crystal; symmetry; case; functional; remark; result
RbTaF₆; Fm3̄m; +1% uniaxial strain parallel to [001]; HSE06+BSE; -; "binding energy E_bind of the lowest momentum-direct exciton 4.932 eV; optical gap (lowest bright exciton) 5.147 eV; real part of the complex refractive index at 589 nm with excitonic effects 1.389"
pyrochlore Lu₂Ti₂O₇; Fd3̄m; +0.5% uniaxial strain parallel to [001]; LDA; -; calculated direct gap E_g,dir 2.517 eV
MgScCu2; P4/mmm; -; SCAN; -; calculated bandgap 0.00 eV
Hf₄Pd; I4/mmm; -; PET-MAD-S 1.6 (machine-learned potential); -; softest optical mode frequency at q = 0 (negative if unstable) 65.03 cm^-1
Sr₂Ru₄Si₂AsP; Amm2; -; HISS; -; volume 18.1 Å³ per atom
ScMo₅; C2/m; under biaxial strain of -0.75% in the (001) plane; r2SCAN+SOC; -; calculated bandgap 0.00 eV
SrCaB4C4; I422; -; SG4; -; volume 11.0 Å³ per atom
SrMg2Al2; I4/mmm; on the lattice of SrMg2In2; PET-MAD-S 1.6 (machine-learned potential); doubtful: it relaxed to a cell whose proportions differ from the given one's by over 8%; softest optical mode frequency at q = 0 (negative if unstable) -95.23 cm^-1
Sn2O3; R-3; +2.4% biaxial strain in the (0001) plane, other dimensions held; r2SCAN+rVV10; without LO-TO splitting; ω_max(Γ) 625 cm^-1
TiV₅W₂; I4/mmm; -; rMS-RPBEl; -; DOS near E_F (about ±0.2 eV) 1.498 states/eV per atom
Rb₂LiIrI₅Br; Cm; -; PET-OMAD-S (machine-learned potential); -; volume 36.8 Å³ per atom
Ag₃TaSSe₃; R3m; -; rev-vdW-DF2; -; calculated bandgap 1.36 eV